Computed values

We ran LDA on Sn2Si7C (space group R3m) (remark: doubtful: it includes the strain energy of another functional's geometry) and found that its formation enthalpy is 0.25 eV atom⁻¹. When tetragonal TaCu3Al2 intermetallic (space group P4/mmm, #123) is calculated with optPBE-vdW, the volume is 14.0 Å³ per atom. We ran HSE06 on tetragonal lanthanum digermanide (space group I41/amd, #141) (using the LaSi2 cell parameters) (remark: without LO-TO splitting) and found that its highest-frequency Γ mode without LO–TO splitting is 305 cm-1. We ran r2SCAN0+SOC on magnesium titanium trioxide perovskite (space group Pnma, #62) and found that its calculated energy band gap is 5.13 eV. When MgTiO3 (geikielite, R-3) is measured, the band gap is 3.7 eV. We ran HSE06 on tetragonal radium gold indium oxide Ra2AuInO4 (space group P4/mmm, #123) (+0.75% (110) biaxial strain) and found that its lowest optical-branch frequency at the BZ center (negative for an imaginary mode) is 54.01 cm-1. We ran r²SCAN on monoclinic K4Pd2S3O3 (space group Cm, #8) and found that its volume is 19.4 Å³ per atom. When 10H-carborundum (space group P3m1, #156) (ε_[0001] = +1%, uniaxial) is calculated with r²SCAN, the ⟨ε⊥⟩ is -0.075 %. We ran optPBE-vdW on cubic ordered Sr0.5Ca0.5Cu (space group Fm-3m, #225) (remark: without LO-TO splitting) and found that its highest-frequency Γ mode without LO–TO splitting is 165 cm-1.